Calculated properties

[PBE] Os5Ta3 (space group Cmmm): E_form = -0.2 eV atom⁻¹
[r2SCAN] Pd4NiKAs3 (space group Cmcm): volume = 18 Å3/atom
[r2SCAN] huntite-type LaFe3B4O12: density = 4.38 g/cm³, energy above the lowest-energy combination of other phases = 37 meV atom⁻¹, cohesive energy per atom = 6.25 eV atom⁻¹
[r2SCAN] AlBO3 (space group C2/m): E_form = -2.8 eV atom⁻¹
[r2SCAN] HgAu2S2 (space group P21): magnetic moment = 0.0 μB per atom
[r2SCAN] GaLiSi2O6 (space group Cc) (remark: without LO-TO splitting): highest optical phonon frequency at Γ = 1159 cm⁻¹
[r²SCAN+U] Ni15O16 (space group Cmmm): volume = 9 Å3/atom
[r2SCAN] MoVInO7 (space group P6_3): volume = 19 Å3/atom